BaPbSe2 in P6_3/mmc by GGA-PBEsol → theoretical Eg 1.2 eV
ZrTiPbO2 in Cmcm by HSE12s (remark: doubtful: the cell isn't fully relaxed) → average volume per atom 16 Å3/atom